DFT results

O₆Sc₃Y in Pmn2₁ | LAK (remark: doubtful: it includes the strain energy of another functional's geometry) | excess enthalpy over a mechanical mixture of Pnma Sc₂O₃ and Pnma Y₂O₃ 56.48 meV/atom